First-principles data

compound, symmetry, method, remark, highest Γ-point phonon frequency [cm⁻¹]
YZrZn2, P4/mmm, MACE-MPA-0 (machine-learned potential), without LO-TO splitting, 142
La2PdNiCu, P2_1/m, PBEsol, without LO-TO splitting, 164
Fe4Pt3Pd2, C2/m, SevenNet-l3i5 (machine-learned potential), doubtful: it relaxed to a cell whose proportions differ from the given one's by over 8%; without LO-TO splitting, 235
TaPd3, P2_1/m, EAM (force field), without LO-TO splitting, 207
Pt3Ag2, I4/mmm, EAM (force field), without LO-TO splitting, 166
MgZrNi2Bi2, I-42d, PBEsol, without LO-TO splitting, 236
LaYGa2Al2, P-3m1, PET-MAD-S 1.6 (machine-learned potential), without LO-TO splitting, 323
Ru2NiAl2, I4mm, PET-OMat-S (machine-learned potential), without LO-TO splitting, 322
Sc5SbSe5, C2/m, PBEsol, without LO-TO splitting, 308
Fe2Pt2Pd5, C2/m, PBEsol, without LO-TO splitting, 226
NaLiSeO4, I-4, SevenNet-0 (machine-learned potential), without LO-TO splitting, 812
Co4Pt3Ni, Immm, EAM (force field), without LO-TO splitting, 264
Ni4CuAl5, P4/mmm, PBEsol, without LO-TO splitting, 376
Ti2Mo2CN, Imm2, PET-MAD-S 1.6 (machine-learned potential), without LO-TO splitting, 671
TiNi2Si6, P-3m1, PET-OMat-S (machine-learned potential), without LO-TO splitting, 388
ZrNi2Ge3, I4/mmm, PBEsol, without LO-TO splitting, 337